Simulation summary

Ga2Al2SiGeO10 in P1
functional: PBE
ΔE$_{mix}$ vs. Pc GaAlGeO$_5$ and Pc GaAlSiO$_5$: 0.676 meV atom⁻¹